{"compound": "C impurity at the (11-21) symmetric tilt boundary with [1-100] tilt axis in hexagonal close-packed Ru", "system": "preferred interstitial site, areal solute density 1/0.84 nm⁻²", "method": "DFT-r2SCAN", "remark": "this method missed its lab check", "segregation energy from interstitial solution in bulk ruthenium (negative when the solute is bound) [eV]": -0.34}